1. an extra H atom in amorphous Mo2C, mean over cells, without zero-point energy: RPBE on rescaled r2SCAN geometries (remark: not checked against measurements; for H in metallic glasses such barriers are mostly above the measured ones; a learned potential made the glass) permeation activation energy (per atom, referenced to gas-phase H$_{2}$) 0.74 eV, activation energy for diffusion 0.72 eV
2. an extra F atom in amorphous Ta4N5, in one cell, at the highest saddle of the easiest endless path, with nearby atoms Ta 2.01, Ta 2.09, N 2.18, Ta 2.31 Å away, without zero-point energy: RPBE on rescaled r2SCAN geometries (remark: not checked against measurements; an unconverged hop may be higher; for H in metallic glasses such barriers are mostly above the measured ones; a learned potential made the glass) permeation activation energy (per atom, referenced to gas-phase F$_{2}$) -1.18 eV
3. one fluorine atom introduced into the amorphous Ta$_{36}$Si$_{14}$N$_{50}$ structure, in one cell, at the highest saddle of the easiest endless path, with nearby atoms Ta 2.05, Si 2.09, Ta 2.09, N 2.27, N 2.31, Ta 2.55 Å away, without zero-point energy: r2SCAN (remark: not checked against measurements; for H in metallic glasses such barriers are mostly above the measured ones; a learned potential made the glass) permeation activation energy (per atom, referenced to gas-phase F$_{2}$) -1.24 eV, activation energy for diffusion 2.93 eV
4. one fluorine atom introduced into the amorphous TiSi structure, in one cell, at the highest saddle of the easiest endless path, with nearby atoms Ti 1.97, Si 2.22, Ti 2.33 Å away, without zero-point energy: r2SCAN (remark: not checked against measurements; a saddle's energy may be too low, if the glass itself settled; for H in metallic glasses such barriers are mostly above the measured ones; a learned potential made the glass) permeation activation energy (per atom, referenced to gas-phase F$_{2}$) -1.59 eV, activation energy for diffusion 1.80 eV
5. one hydrogen atom introduced into the amorphous Pd$_{78}$Cu$_{6}$Si$_{16}$ structure, single-cell value without ZPE, topmost saddle of the optimal percolation path, neighbors Pd (1.70 Å), Pd (1.74 Å), Pd (1.75 Å): r2SCAN (remark: this method missed its lab check on diffusion barriers; for H in metallic glasses such barriers are mostly above the measured ones; a learned potential made the glass) permeation activation energy (per atom, referenced to gas-phase H$_{2}$) 0.11 eV
6. an extra O atom in amorphous W2N, in one cell, at the highest saddle of the easiest endless path, with nearby atoms W 1.92, W 1.94, W 2.19, W 2.23 Å away, without zero-point energy: RPBE on rescaled r2SCAN geometries (remark: not checked against measurements; a cell of the glass isn't fully settled; for H in metallic glasses such barriers are mostly above the measured ones; a learned potential made the glass) permeation activation energy (per atom, referenced to gas-phase triplet O$_{2}$) 0.30 eV, activation energy for diffusion 3.16 eV
7. one hydrogen atom introduced into the amorphous MoN structure, in one cell, at the highest saddle of the easiest endless path, with nearby atoms N 1.39, Mo 1.91, Mo 1.91 Å away, without zero-point energy: RPBE on rescaled r2SCAN geometries (remark: not checked against measurements; an unconverged hop may be higher; for H in metallic glasses such barriers are mostly above the measured ones; a learned potential made the glass) permeation activation energy (per atom, referenced to gas-phase H$_{2}$) 0.98 eV, activation energy for diffusion 1.18 eV
8. one fluorine atom introduced into the amorphous WN structure, in one cell, at the highest saddle of the easiest endless path, with nearby atoms W 1.94, N 2.13, W 2.35 Å away, without zero-point energy: PBEsol on rescaled r2SCAN geometries (remark: not checked against measurements; for H in metallic glasses such barriers are mostly above the measured ones; a learned potential made the glass) permeation activation energy (per atom, referenced to gas-phase F$_{2}$) 0.19 eV, activation energy for diffusion 2.78 eV
9. one fluorine atom introduced into the amorphous W$_{2}$N structure, in one cell, at the highest saddle of the easiest endless path, with nearby atoms W 2.07, N 2.24, N 2.27, N 2.35, W 2.49 Å away, without zero-point energy: r2SCAN (remark: not checked against measurements; for H in metallic glasses such barriers are mostly above the measured ones; a learned potential made the glass) permeation activation energy (per atom, referenced to gas-phase F$_{2}$) -0.02 eV
10. one hydrogen atom introduced into the amorphous Ta$_{50}$N$_{32}$O$_{18}$ structure, in one cell, at the highest saddle of the easiest endless path, with nearby atoms Ta 1.83, Ta 1.84, Ta 1.89, O 2.10 Å away, without zero-point energy: r2SCAN (remark: not checked against measurements; for H in metallic glasses such barriers are mostly above the measured ones; a learned potential made the glass) permeation activation energy (per atom, referenced to gas-phase H$_{2}$) 0.73 eV, activation energy for diffusion 1.25 eV
11. one fluorine atom introduced into the amorphous Ru$_{50}$Ta$_{50}$ structure, in one cell, at the highest saddle of the easiest endless path, with nearby atoms Ta 2.09, Ta 2.18, Ta 2.18, Ru 2.20 Å away, without zero-point energy: PBEsol on rescaled r2SCAN geometries (remark: not checked against measurements; for H in metallic glasses such barriers are mostly above the measured ones; a learned potential made the glass) permeation activation energy (per atom, referenced to gas-phase F$_{2}$) -0.03 eV, activation energy for diffusion 1.69 eV
12. an extra H atom in amorphous WN, in one cell, at the highest saddle of the easiest endless path, with nearby atoms N 1.27, N 1.33, W 2.01, W 2.25, W 2.52 Å away, without zero-point energy: PBEsol on rescaled r2SCAN geometries (remark: not checked against measurements; for H in metallic glasses such barriers are mostly above the measured ones; a learned potential made the glass) permeation activation energy (per atom, referenced to gas-phase H$_{2}$) 1.01 eV, activation energy for diffusion 1.44 eV